compound, space group, functional, result
CsDyMnCl6, P312, r²SCAN+U+rVV10, average atomic basin volume of cesium from Bader analysis 39.1 Å^3; average atomic basin volume of dysprosium from Bader analysis 15.1 Å^3; average atomic basin volume of manganese from Bader analysis 11.3 Å^3; average atomic basin volume of chlorine from Bader analysis 33.7 Å^3
WTi, P2_1/m, DFT (r2SCAN), ε2^inter(0.5 eV) 127; ε2^inter(0.75 eV) 75; ε2^inter(1 eV) 42; ε2^inter(1.25 eV) 27; ε2^inter(1.5 eV) 21; ε2^inter(2 eV) 18
C10H16MgO14, P2/m, r²SCAN+rVV10 shifted to the HSE06 gap, "E_onset (direct absorption, α = 1/μm) 4.36 eV; computed absorption onset energy minus bandgap 0.32 eV; E_onset (direct absorption, α = 10/μm) 4.44 eV; direct absorption coefficient at 589 nm 0.00 per μm; ideal solar cell efficiency for a 0.5 μm thick absorber with direct absorption only 0.0 %"
Cr2ScMnSe6, R3, DFT (r2SCAN), shear modulus 29.6 GPa; modulus of elasticity in tension 78.4 GPa; negative ratio of transverse to axial strain 0.32; D_calc 5.27 g/cc; K 73.5 GPa; universal elastic anisotropy index 0.42